Calculated properties

Formula	Space group	System	Functional	Result
NaCl-type BaSe	-	uniaxial strain ∥ [110]: -1.5%	PBEsol+SOC	harmonic mean of the directional hole effective masses 0.445 m_e
RuCoNiAl3 intermetallic	No. 99	-	r²SCAN	lowest zone-center optical phonon frequency (negative if imaginary) 143.5 cm^-1